Computed values

Compound & Symmetry & Case & Theory & Result \\
\hline
m-ZrO$_2$ & - & [100], [010] shear strain component = +2.25% & DFT (r2SCAN) & energy relative to the unstrained cell 2.482 meV/atom; shear stress 2.935 GPa \\
YIr$_2$Si$_2$ & P4/nmm, #129 & under uniaxial strain of +2.4% in the [001] direction, other dimensions fixed & PET-OMat-S (machine-learned potential) & energy relative to the unstrained cell 7.772 meV/atom; uniaxial stress, positive in tension 5.974 GPa \\
BiInO3 & Pna21 & +1.6% uniaxial strain along [010] & DFT-PBEsol & energy relative to the unstrained cell 1.263 meV/atom; uniaxial stress, positive in tension 1.960 GPa \\
Ti$_3$Pt$_4$Bi$_4$ & I$\bar{4}$2m, #121 & (100) plane strained biaxially by -2% & DFT-PBEsol & energy relative to the unstrained cell 7.324 meV/atom; mean in-plane stress, positive in tension -2.558 GPa \\